Simulation summary

SrAg2Al2 (I4/mmm), (100) surface, 4.3 Å film by r2SCAN => surface energy 0.95 J/m2
Ti2RuCoSi2 (Pmn21), (100) surface, 3.8 Å film by HSEsol (remark: doubtful: it includes the strain energy of another functional's geometry) => surface energy 2.62 J/m2
SrMgIn3 (I-4m2), (100) surface plane, film thickness 9.3 Å by MACE-MPA-0 (machine-learned potential) => surface energy 0.58 J/m2
CsGeBiBr6 (P312), (11-20) surface plane, film thickness 3.6 Å by WC (remark: doubtful: it includes the strain energy of another functional's geometry) => surface energy 0.20 J/m2
MgPt2Zn2Ga2 (R-3m), (11-20) surface plane, film thickness 8.6 Å by PBEsol => surface energy 1.19 J/m2
cadmium(II) fluoride (P42/mnm), (110) surface plane, film thickness 18.1 Å by WC (remark: doubtful: it includes the strain energy of another functional's geometry) => surface energy 0.41 J/m2
SrCaAg (C2/m), (001) surface plane, film thickness 21.7 Å by MS-PBEl (remark: doubtful: it includes the strain energy of another functional's geometry) => surface energy 0.52 J/m2
Ca2Rh6B (Fm-3m), (111) surface plane, film thickness 18.7 Å by LDA (remark: doubtful: it includes the strain energy of another functional's geometry) => surface energy 1.84 J/m2
Sc3Au2Cu (P4/mmm), (101) surface, 12.6 Å film by r²SCAN+SOC (remark: doubtful: it includes the strain energy of another functional's geometry) => surface energy 1.56 J/m2
ScHfRuCo (F-43m), (110) surface plane, film thickness 4.4 Å by HSE06 (remark: doubtful: it includes the strain energy of another functional's geometry) => surface energy 2.19 J/m2
Ga2GeS (I-42d), (110) surface plane, film thickness 11.9 Å by r2SCAN => surface energy 0.66 J/m2
SrAuGa2Sn (Imm2), (100) surface plane, film thickness 6.5 Å by PBEsol => surface energy 0.83 J/m2
MoPd8 (I4/mmm), (100) surface, 8.2 Å film by PBEsol => surface energy 2.07 J/m2
Ti4In2C (I41/amd), (001) surface plane, film thickness 19.1 Å by LDA (remark: doubtful: it includes the strain energy of another functional's geometry) => surface energy 1.37 J/m2
SnGeSSe (Pmmn), (100) surface plane, film thickness 8.0 Å by PBEsol => surface energy 0.25 J/m2
PdNiCu2 (R-3m), (10-10) surface, 4.5 Å film by SevenNet-l3i5 (machine-learned potential) => surface energy 1.56 J/m2
Ta5WRu4 (P4/mmm), (110) surface plane, film thickness 4.5 Å by r2SCAN => surface energy 2.41 J/m2
LaPdCuGa (R3m), (11-20) surface plane, film thickness 8.7 Å by r2SCAN => surface energy 1.16 J/m2
MnRhSb (F-43m), (110) surface, 6.4 Å film by HSE06 (remark: doubtful: it includes the strain energy of another functional's geometry) => surface energy 1.15 J/m2
BaNiSb (P213), (110) surface plane, film thickness 9.7 Å by r2SCAN => surface energy 0.65 J/m2
AuInSn (F-43m), (110) surface plane, film thickness 4.7 Å by HSEsol+SOC (remark: doubtful: it includes the strain energy of another functional's geometry) => surface energy 0.75 J/m2
Zr3Ti2TaN6 (C2/m), (010) surface, 9.4 Å film by HISS (remark: doubtful: it includes the strain energy of another functional's geometry) => surface energy 2.58 J/m2
Pd5Au2Te (I4/mmm), (100) surface, 6.1 Å film by HSE06 (remark: doubtful: it includes the strain energy of another functional's geometry) => surface energy 1.07 J/m2
TiCoGe2 (P4/nmm), (100) surface plane, film thickness 9.2 Å by HSE06 (remark: doubtful: it includes the strain energy of another functional's geometry) => surface energy 1.90 J/m2
AgPS (Pnma), (100) surface plane, film thickness 11.8 Å by optB88-vdW (remark: doubtful: it includes the strain energy of another functional's geometry) => surface energy 0.41 J/m2
ErOs2Si2 (I4/mmm), (100) surface plane, film thickness 4.1 Å by SCAN+rVV10 (remark: doubtful) => surface energy 2.49 J/m2
BaRhZn2 (R3m), (11-20) surface plane, film thickness 8.7 Å by HSE06 (remark: doubtful: it includes the strain energy of another functional's geometry) => surface energy 0.71 J/m2
B5P2AsSb2 (R3m), (11-20) surface plane, film thickness 6.9 Å by r2SCAN => surface energy 1.24 J/m2
CaIn2Ir4Sn4 (I-42m), (001) surface plane, film thickness 9.6 Å by PBEsol => surface energy 1.58 J/m2
RuRhZnSn (F-43m), (110) surface plane, film thickness 4.4 Å by r²SCAN+rVV10 => surface energy 2.02 J/m2
Nb6WPd (I4/mmm), (100) surface plane, film thickness 6.9 Å by PBEsol => surface energy 2.55 J/m2
Mg6Ir2Rh (P-3m1), (0001) surface plane, film thickness 8.4 Å by r2SCAN => surface energy 1.18 J/m2